According to DD-PBE0 on HSE06 geometries, V_Si-V_Si in Si (charge +1, spin 1/2, about C2h symmetry, nucleus: Si with 3 Si at 2.33 to 2.34 Å, with the most spin, mean of 2 alike) (remark: the ground state is unsure; not the lowest state that a search found; the isotropic part lacks core polarization) has an A_iso(²⁹Si) of -164 MHz and an axial component b of the ²⁹Si hyperfine tensor (A∥ = a + 2b) of -32.4 MHz.